HSE06 predicts that an Ag monovacancy in Ag2CuAsO4 [P1] (Wyckoff position 1a (0.17, 0.75, 0.53)) (remark: further charges may be stable) has an E(0/-1) - E_VBM of 0.73 eV and an E_CBM - E(0/-1) of 0.36 eV.